a-Al2O3 with a surface OH coverage of 7.2 per nm², reaction [C5H7O2]* + Mo(MeCp)(CO)2(NO) → [C5H7O2]Mo(MeCp)(CO)(NO)* + CO (Mo(MeCp)(CO)2(NO) = dicarbonyl(methylcyclopentadienyl)(nitrosyl)molybdenum) at a full inhibitor layer of acetylacetone (enol) (bound by Hacac + OH* → C5H7O2* + H2O; 3.6 per nm²), less one molecule per cell,, supercell area 1.11 nm², p_gas = 10 Pa by transition-state theory on ωB97M-V//r2SCAN+rVV10 (remark: not checked against measurements; an unconfirmed saddle; one patch of a glass that a learned potential made; the slab has a lower form; with estimated vibrations) => log10 of the rate constant of the reaction from the adsorbed state in s⁻¹ (250 °C) -9.5
a-SiO2 with a surface OH coverage of 4.1 per nm², reaction Mo(cht)(CO)3 → Mo(cht)(CO)2* + CO (Mo(cht)(CO)3 = tricarbonyl(cycloheptatriene)molybdenum) at a full inhibitor layer of butylphosphonic acid (bound by BuPO3H2 + OH* → PC4H10O3* + H2O; 3.4 per nm²), less one molecule per cell,, supercell area 1.45 nm², p_gas = 10 Pa by transition-state theory on optB88-vdW//r2SCAN+rVV10 (remark: not checked against measurements; a spectator ligand has slipped on or left its metal; from a constrained structure, not a true saddle; one patch of a glass that a learned potential made; the slab has a lower form; with estimated vibrations) => log10 of the rate constant of the reaction from the adsorbed state in s⁻¹ (250 °C) -7.8
a-HfO2 with a surface OH coverage of 6.7 per nm², reaction O-[C4H12NSi]* + Hf(MeCp)2Me(OMe) → O-Hf(MeCp)2(OMe)* + [C4H12NSi]Me (Hf(MeCp)2Me(OMe) = methoxo(methyl)bis(methylcyclopentadienyl)hafnium) at a full inhibitor layer of bis(dimethylamino)dimethylsilane (bound by SiMe2(NMe2)2 + H* → SiC4H12N* + C2H7N; 1.7 per nm²), less one molecule per cell,, supercell area 1.19 nm², p_gas = 10 Pa by transition-state theory on ωB97M-V//r2SCAN+rVV10 (remark: not checked against measurements; an unconfirmed saddle; one patch of a glass that a learned potential made; other bonds change too; with estimated vibrations) => log10 of the rate constant of the reaction from the adsorbed state in s⁻¹ (250 °C) -18.7
bare (0001) face of ruthenium, reaction HfCp(NMe2)3 → Hf(C5H5)(NMe2)2* + NMe2* (HfCp(NMe2)3 = (cyclopentadienyl)tris(dimethylamido)hafnium) at a full inhibitor layer of butanethiol (bound by BuSH → C4H9S* + ½ H2; 5.7 per nm²), supercell area 1.57 nm², p_gas = 10 Pa by transition-state theory on rev-vdW-DF2//r2SCAN+rVV10 (remark: not checked against measurements; a surface atom is drawn up, over an unknown barrier; from a constrained structure, not a true saddle; the inhibitors move aside, over an unknown barrier; with estimated vibrations) => log10 of the rate constant of the reaction from the adsorbed state in s⁻¹ (250 °C) -72.5
bare Cu(111), reaction Ru(tmm)(CO)3 → Ru(tmm)(CO)2* + CO* (Ru(tmm)(CO)3 = tricarbonyl(trimethylenemethane)ruthenium) at a full inhibitor layer of methanethiol (bound by MeSH → CH3S* + ½ H2; 6.1 per nm²), less one molecule per cell,, 1.48 nm² cell, gas at 10 Pa by transition-state theory on optB88-vdW//r2SCAN+rVV10 (remark: not checked against measurements; a spectator ligand has slipped on or left its metal; an unconfirmed saddle; the inhibitors move aside, over an unknown barrier; the top may be a constrained point on the way into the layer; with estimated vibrations) => log10 of the rate constant of the reaction from the adsorbed state in s⁻¹ (250 °C) -6.7
bare (110) face of tungsten, reaction HfCpCl3 → C5H4Cl3Hf* + H* (by C-H scission; HfCpCl3 = trichloro(cyclopentadienyl)hafnium) at a full inhibitor layer of acetic acid (bound by AcOH → C2H3O2* + ½ H2; 7.4 per nm²), supercell area 1.48 nm², p_gas = 10 Pa by transition-state theory on optB88-vdW//r2SCAN+rVV10 (remark: not checked against measurements; from a constrained structure, not a true saddle; the inhibitors move aside, over an unknown barrier; with estimated vibrations) => log10 of the rate constant of the reaction from the adsorbed state in s⁻¹ (250 °C) -41.2
amorphous Si3N4 with 4.3 NH2 and 4.3 NH per nm², carrying the product of N-H* + MoO2Br2 → N-MoO2Br* + HBr, reaction MoO2Br* + H2 → MoHOBr(OH)*, 1.16 nm² cell, gas at 10 Pa by transition-state theory on HSE06-D3(BJ)//r2SCAN+rVV10 (remark: not checked against measurements; a lower path may exist; its edge-sharing tetrahedra may be unusually reactive; one patch of a glass that a learned potential made; the precursor's own reaction is doubtful; the slab has a lower form; with estimated vibrations) => log10 of the rate constant of the reaction from the adsorbed state in s⁻¹ (250 °C) -10.3
TiN(100) (clean surface), reaction [C2H6N]* + Mo(C6H6)2 → [C2H6N]Mo(C6H6)* + C6H6 at a full inhibitor layer of bis(dimethylamino)dimethylsilane (bound by SiMe2(NMe2)2 → SiC4H12N* + C2H6N*; 1.1 per nm²), less one molecule per cell,, supercell area 1.78 nm², p_gas = 10 Pa by transition-state theory on optB88-vdW//r2SCAN+rVV10 (remark: not checked against measurements; from a constrained structure, not a true saddle; its electronic state is in doubt; with estimated vibrations) => log10 of the rate constant of the reaction from the adsorbed state in s⁻¹ (250 °C) -9.2
a-Ta2O5 with a surface OH coverage of 4.7 per nm², reaction RuCp2 → Ru(C5H5)* + C5H5* (RuCp2 = bis(cyclopentadienyl)ruthenium), supercell area 1.27 nm², p_gas = 10 Pa by transition-state theory on ωB97M-V//r2SCAN+rVV10 (remark: r2SCAN+rVV10 missed its lab check on sticking probabilities; one patch of a glass that a learned potential made; the saddle may be that of another motion; the slab has a lower form; with estimated vibrations) => log10 of the rate constant of the reaction from the adsorbed state in s⁻¹ (250 °C) -14.0
bare Mo(110), reaction [C6H17N2Si]* + Mo(NMe2)4 → NMe2* + [C6H17N2Si]Mo(NMe2)3* (Mo(NMe2)4 = tetrakis(dimethylamido)molybdenum) at a full inhibitor layer of bis(dimethylamino)dimethylsilane (bound by SiMe2(NMe2)2 → SiC6H17N2* + ½ H2; 2.0 per nm²), 1.54 nm² cell, gas at 10 Pa by transition-state theory on rev-vdW-DF2//r2SCAN+rVV10 (remark: not checked against measurements; a structure isn't fully relaxed; from a constrained structure, not a true saddle; its electronic state is in doubt; with estimated vibrations) => log10 of the rate constant of the reaction from the adsorbed state in s⁻¹ (250 °C) -26.3
amorphous MoO3 with 4.1 OH per nm² (a model of molybdenum's native oxide), reaction Mo(NtBu)2(NMe2)2 → Mo(NtBu)2(NMe2)* + NMe2* (Mo(NtBu)2(NMe2)2 = bis(tert-butylimido)bis(dimethylamido)molybdenum), 1.46 nm² cell, gas at 10 Pa by transition-state theory on HSE06-D3(BJ)//r2SCAN+rVV10 (remark: r2SCAN+rVV10 missed its lab check on sticking probabilities; an electron probably moves on adsorption; from a constrained structure, not a true saddle; one patch of a glass that a learned potential made; the adsorbed molecule is an ion; with estimated vibrations) => log10 of the rate constant of the reaction from the adsorbed state in s⁻¹ (250 °C) -1.6
a-TiO2 with a surface OH coverage of 4.1 per nm², reaction MoCl5 → MoCl4* + Cl* at a full inhibitor layer of 3-hexyne (bound by hexyne + H* → C6H11*; 2.7 per nm²), supercell area 1.46 nm², p_gas = 10 Pa by transition-state theory on rev-vdW-DF2//r2SCAN+rVV10 (remark: not checked against measurements; from a constrained structure, not a true saddle; one patch of a glass that a learned potential made; with estimated vibrations) => log10 of the rate constant of the reaction from the adsorbed state in s⁻¹ (400 °C) 6.6
amorphous Si2N2O with 1.7 NH2, 3.4 OH and 3.4 NH per nm², reaction O-H* + AsH3 → O-AsH2* + H2, 1.18 nm² cell, gas at 10 Pa by transition-state theory on HSE06-D3(BJ)//r2SCAN+rVV10 (remark: r2SCAN+rVV10 missed its lab check on sticking probabilities; its edge-sharing tetrahedra may be unusually reactive; one patch of a glass that a learned potential made; the slab has a lower form; with estimated vibrations) => log10 of the rate constant of the reaction from the adsorbed state in s⁻¹ (250 °C) -12.3
hydroxylated m-ZrO2(-111), bridging OH coverage 4.5 nm⁻², reaction O-H* + HfCl4 → O-HfCl3* + HCl at a full inhibitor layer of butylphosphonic acid (bound by BuPO3H2 + OH* → PC4H10O3* + H2O; 4.5 per nm²), less one molecule per cell,, supercell area 1.33 nm², p_gas = 10 Pa by transition-state theory on optB88-vdW//r2SCAN+rVV10 (remark: not checked against measurements; from a constrained structure, not a true saddle; the reference layer relaxed to a lower form; the true top may be higher; with estimated vibrations) => log10 of the rate constant of the reaction from the adsorbed state in s⁻¹ (250 °C) 3.7